Relaxed structures from a DFT study of a free-standing 0.77 nm diameter [110] nanowire of Os2Al3 (I4/mmm); 15 atoms per repeat

They can include metastable forms, forms that only their symmetry keeps from distorting, and reference structures, such as a clean host or a free molecule. Many lattices were held, and may come from another functional.

A wire (9 Al and 6 Os atoms), relaxed in PBEsol:
15
Lattice="4.3928 0 0 0 18.1 0 0 -9.05 15.6751" pbc="T F F"
Al 0 4.524 5.088
Al 2.196 2.213 5.245
Al 2.196 6.838 5.246
Os 2.196 4.525 6.199
Os 0 2.445 6.512
Os 0 6.605 6.512
Al 2.196 2.4 7.838
Al 0 4.525 7.837
Al 2.196 6.649 7.837
Os 0 2.445 9.164
Os 0 6.605 9.163
Os 2.196 4.525 9.475
Al 2.196 2.214 10.431
Al 2.196 6.836 10.43
Al 0 4.526 10.586

A wire (9 Al and 6 Os atoms), relaxed in r2SCAN:
15
Lattice="4.3928 0 0 0 18.1 0 0 -9.05 15.6751" pbc="T F F"
Al 0 4.525 5.128
Al 2.196 2.317 5.207
Al 2.196 6.732 5.207
Os 2.196 4.525 6.322
Os 0 2.428 6.453
Os 0 6.622 6.453
Al 2.196 2.334 7.838
Al 0 4.525 7.838
Al 2.196 6.716 7.837
Os 0 2.428 9.222
Os 0 6.622 9.222
Os 2.196 4.525 9.353
Al 2.196 2.318 10.468
Al 0 4.525 10.547
Al 2.196 6.732 10.468

A wire (9 Al and 6 Os atoms, net moment 1.9 μB), relaxed in r2SCAN:
15
Lattice="4.3928 0 0 0 18.1 0 0 -9.05 15.6751" pbc="T F F"
Al 0 4.525 5.143
Al 2.196 2.302 5.229
Al 2.196 6.748 5.229
Os 2.196 4.525 6.361
Os 0 2.427 6.459
Os 0 6.623 6.459
Al 2.196 2.288 7.838
Al 0 4.525 7.838
Al 2.196 6.762 7.838
Os 0 2.427 9.216
Os 0 6.624 9.216
Os 2.196 4.525 9.314
Al 2.196 2.302 10.446
Al 2.196 6.748 10.446
Al 0 4.525 10.533
